First-principles data

When the reaction O-H* + HfCl4 → O-HfCl3* + HCl at a full inhibitor layer of p-toluidine (bound by toluidine + OH* → C7H8N* + H2O; 4.2 per nm²) on OH-terminated amorphous HfO₂ (6.7 OH nm⁻²) (1.19 nm² cell) is calculated with optB88-vdW//r²SCAN+rVV10 (remark: not checked against measurements; one patch of a glass that a learned potential made; other bonds change too), the reaction energy from the separated reactants to the adsorbed products is 0.33 eV and the E(separated products) − E(separated reactants) is 0.77 eV.